First-principles data

1. PbSn(PO4)2 (#14): DFT-r2SCAN Fröhlich α (holes) 9.20
2. La2OSeF2 (#166): DFT-r2SCAN Fröhlich α (holes) 3.97, binding energy of the hole polaron 187 meV, m_pol (holes) 6.3 mₑ
3. ZnS (P3m1): DFT-r2SCAN Fröhlich α (holes) 1.12, binding energy of the hole polaron 48 meV, m_pol (holes) 1.3 mₑ
4. SnTaV3O12 (R3c): DFT-r2SCAN Fröhlich α (holes) 6.23
5. Ag2ZnF4 (#55): DFT-r2SCAN Fröhlich α (holes) 9.94
6. SrO (#194): DFT-r2SCAN Fröhlich α (holes) 3.88, binding energy of the hole polaron 239 meV
7. PrBi2O4I (#123): DFT-r2SCAN Fröhlich α (holes) 3.12, binding energy of the hole polaron 124 meV
8. Li2U3O7(PO4)2 (I41/amd): DFT-r2SCAN Fröhlich α (holes) 11.4
9. TiTa(PO4)3 (#161): DFT-r2SCAN Fröhlich α (holes) 6.31